Within MACE-MPA-0 (machine-learned potential), NbHfMgC [P2/m] is found to have a volume of 17.2 Å³ per atom.
Within revM11, SnZnCu2O4 [P-1] (C2/m configuration) is found to have a computed band gap of 7.83 eV.
InKS2 [Pna21] (ε_biax = -1% in the (100) plane) was studied in revPBE0, where its computed band gap equals 3.98 eV.
Mg4BeSe5 [I-4] was studied in PET-OMAD-S (machine-learned potential), where its bulk modulus equals 50 GPa.